* rhombohedral GeSb₂Te₄ (0001) covered by orthorhombic Ag₅SbS₄ (110): r2SCAN+rVV10 with HSE06 band edges (remark: this method missed its lab check) conduction band offset (Ag₅SbS₄ relative to GeSb₂Te₄) -0.02 eV
* P-4m2 Si3Ge(112) [diamond structure (110)] on Fd-3m Bi2Sn2O7(110): r2SCAN+rVV10 with HSE06 band edges conduction band offset (Si₃Ge relative to Bi₂Sn₂O₇) -0.25 eV
* P-4m2 Si3Ge(112) [diamond structure (110)] on Fm-3m PbSe(110): r2SCAN+rVV10 with HSE06 band edges (remark: this method missed its lab check) conduction band offset (Si₃Ge relative to PbSe) 0.91 eV
* Pnnm Bi2O2S(021) on R-3m RbYS2(0001): r2SCAN+rVV10 with HSE06 band edges (remark: this method missed its lab check) conduction band offset (Bi₂O₂S relative to RbYS₂) -2.78 eV
* P4/nmm BiOCl(001) on R3m BaTiO3(11-20): r2SCAN+rVV10 with HSE06 band edges (remark: this method missed its lab check) conduction band offset (BiOCl relative to BaTiO₃) -1.27 eV
* orthorhombic Ag₂O₃ (110) covered by rhombohedral GeSb₂Te₄ (0001): r2SCAN+rVV10 with HSE06 band edges (remark: this method missed its lab check) conduction band offset (GeSb₂Te₄ relative to Ag₂O₃) 0.02 eV
* rock-salt MgO (100) covered by tetragonal TlInSe₂ (211): r2SCAN+rVV10 with HSE06 band edges (remark: this method missed its lab check) conduction band offset (TlInSe₂ relative to MgO) -3.54 eV
* Pm-3m KZnF3(100) on I4/mmm Bi2O2Se(103): r2SCAN+rVV10 with HSE06 band edges (remark: this method missed its lab check) conduction band offset (KZnF₃ relative to Bi₂O₂Se) 3.46 eV
* orthorhombic BiInO₃ (110) covered by tetragonal SnO (001): r2SCAN+rVV10 with HSE06 band edges (remark: this method missed its lab check) conduction band offset (SnO relative to BiInO₃) -2.07 eV
* cubic CsPbF₃ (100) covered by orthorhombic CaCl₂ (100): r2SCAN+rVV10 with HSE06 band edges (remark: this method missed its lab check) conduction band offset (CaCl₂ relative to CsPbF₃) -0.38 eV
* orthorhombic BaTiO₃ (100) covered by cubic PbS (100): r2SCAN+rVV10 with HSE06 band edges (remark: this method missed its lab check) conduction band offset (PbS relative to BaTiO₃) -0.39 eV
* rock-salt NiO (100) covered by cubic PbS (100): r2SCAN+rVV10 with HSE06 band edges (remark: this method missed its lab check) conduction band offset (PbS relative to NiO) -3.34 eV
* trigonal Li₂ZrF₆ (10-10) covered by eulytite-type Bi₄Ge₃O₁₂ (100): r2SCAN+rVV10 with HSE06 band edges (remark: this method missed its lab check) conduction band offset (Bi₄Ge₃O₁₂ relative to Li₂ZrF₆) -1.69 eV
* I4/mmm Bi2O2Te(101) on Fm-3m CdF2(111): r2SCAN+rVV10 with HSE06 band edges conduction band offset (Bi₂O₂Te relative to CdF₂) -0.37 eV
* monoclinic Bi₂Se₃O₁₀ (110) covered by trigonal La₂O₃ (0001): r2SCAN+rVV10 with HSE06 band edges (remark: this method missed its lab check) conduction band offset (La₂O₃ relative to Bi₂Se₃O₁₀) 2.05 eV
* cubic AlP (111)A covered by cubic GaAs (111)B, coincidence cell 3: r2SCAN+rVV10 with dielectric-dependent hybrid r2SCAN band edges (remark: not checked against measurements) conduction band offset (GaAs relative to AlP) 0.04 eV
* tetragonal AgAlSe₂ (101) covered by chalcopyrite MgGeAs₂ (101), coincidence cell 3: HSE06 (remark: this method missed its lab check) conduction band offset (MgGeAs₂ relative to AgAlSe₂) -0.29 eV
* cubic Si (110) covered by tetragonal CuAlSe₂ (110): r2SCAN+rVV10 with HSE06 band edges (remark: not checked against measurements) conduction band offset (CuAlSe₂ relative to Si) 0.46 eV
* orthorhombic Bi₂S₃ (100) covered by monoclinic LaNbO₄ (010): r2SCAN+rVV10 with HSE06 band edges conduction band offset (LaNbO₄ relative to Bi₂S₃) 1.90 eV
* orthorhombic BiF₃ (100) covered by orthorhombic GeS (100): r2SCAN+rVV10 with HSE06 band edges (remark: this method missed its lab check) conduction band offset (GeS relative to BiF₃) -0.72 eV
* cubic PbS (100) covered by SiO₂ (001) (I-42d): r2SCAN+rVV10 with HSE06 band edges (remark: this method missed its lab check) conduction band offset (SiO₂ relative to PbS) 3.21 eV
* tetragonal Bi₂O₂Se (103) covered by tetragonal Sm₂O₂Te (103): r2SCAN+rVV10 with HSE06 band edges (remark: 4f levels left out) conduction band offset (Sm₂O₂Te relative to Bi₂O₂Se) 1.97 eV
* Cmc21 Y3GaO6(110) on I-43d Bi4Ge3O12(110): r2SCAN+rVV10 with HSE06 band edges (remark: this method missed its lab check) conduction band offset (Y₃GaO₆ relative to Bi₄Ge₃O₁₂) 0.79 eV
* trigonal CaMg₂Bi₂ (10-11) covered by cubic BeS (110): r2SCAN+rVV10 with HSE06 band edges (remark: this method missed its lab check) conduction band offset (BeS relative to CaMg₂Bi₂) -0.26 eV
* P21/c Bi2O3(010) on R-3m GeSb2Te4(0001): r2SCAN+rVV10 with HSE06 band edges (remark: this method missed its lab check) conduction band offset (Bi₂O₃ relative to GeSb₂Te₄) 1.48 eV
* orthorhombic SiS₂ (010) covered by cubic PbS (100): r2SCAN+rVV10 with HSE06 band edges (remark: this method missed its lab check) conduction band offset (PbS relative to SiS₂) -0.95 eV
* orthorhombic Na₂PtO₂ (001) covered by tetragonal CaO₂ (001): r2SCAN+rVV10 with HSE06 band edges (remark: this method missed its lab check) conduction band offset (CaO₂ relative to Na₂PtO₂) 0.33 eV
* Pnnm Bi2O2S(021) on P-3m1 La2O3(01-11): r2SCAN+rVV10 with HSE06 band edges (remark: this method missed its lab check) conduction band offset (Bi₂O₂S relative to La₂O₃) -2.66 eV
* Pm-3m CsPbCl3(110) on Pnma GeSe(001): r2SCAN+rVV10 with HSE06 band edges (remark: this method missed its lab check) conduction band offset (CsPbCl₃ relative to GeSe) -0.70 eV
* chalcopyrite CuBS₂ (101) covered by cubic Bi₄Si₃O₁₂ (110): r2SCAN+rVV10 with HSE06 band edges (remark: this method missed its lab check) conduction band offset (Bi₄Si₃O₁₂ relative to CuBS₂) 0.33 eV
* cubic PbS (110) covered by perovskite PrScO₃ (001): r2SCAN+rVV10 with HSE06 band edges (remark: 4f levels left out; this method missed its lab check) conduction band offset (PrScO₃ relative to PbS) 3.62 eV
* pyrochlore La₂Zr₂O₇ (110) covered by rhombohedral GeSb₂Te₄ (0001): r2SCAN+rVV10 with HSE06 band edges (remark: this method missed its lab check) conduction band offset (GeSb₂Te₄ relative to La₂Zr₂O₇) -3.43 eV